Simulation summary

hydroxylated monoclinic HfO2(-111) slab carrying 2.3 terminal OH groups, 2.3 bridging OH groups and 2.3 H2O molecules per square nanometer of surface, Hf atom (bonded to 4 Cl, and to 2 O of the surface) of intact adsorbed HfCl4, surface coverage 0.76 nm⁻² | r²SCAN on r²SCAN+rVV10 geometries (remark: a bond of the surface opens) | ground-state partial charge on Hf from Bader analysis: 2.50 e | q_Bader(Hf) with the core hole (hole charge included): 2.53 e | screening electrons gained by the adsorbate with the core hole (Bader count, which overstates charge transfer): 0.34
Hf on Ta's site in amorphous Ta50N32O18, mean over sites | DFT-r2SCAN (remark: a learned potential made the glass) | QB(Hf): 1.70 e | volume of the Bader basin of Hf: 12.1 Å3 | m_Hf: 0 μ_B | NN distance around Hf: 2.11 angstrom